Simulation summary

When trigonal Cd$_{3}$HgS$_{2}$Te$_{2}$ in P3m1 is calculated with HSE12s, the theoretical electronic band gap is 0.58 eV. When orthorhombic FGeLaN$_{2}$ in Cmcm (-2.4% [100] uniaxial strain) is calculated with PET-OMat-S (machine-learned potential), the strain energy is 3.510 meV atom⁻¹ and the σ$_{uniaxial}$ (tensile > 0) is -2.863 GPa.